Compound & Space group & System & Functional & Remark & Result \\
\hline
SrPt2ZnIn & I-4m2 & - & r2SCAN+SOC & - & formation energy -0.73 eV/atom \\
FrRbTiCl$_6$ & F$\bar{4}$3m & lattice parameters set to FrCsTiCl$_6$ values & HSE & without LO-TO splitting & highest zone-center phonon 326 cm-1 \\
zinc hexafluorostannate (ZnSnF$_6$) & R$\bar{3}$ & +3% biaxial strain in (0001), no Poisson relaxation & HSE06+BSE & - & binding energy of the lowest direct exciton 1.239 eV; refractive index at 589 nm with excitons 1.535 \\
Hf$_3$TeSe$_8$ & R$\bar{3}$m & - & r2SCAN+rVV10 & - & volume 26.6 Å³/atom \\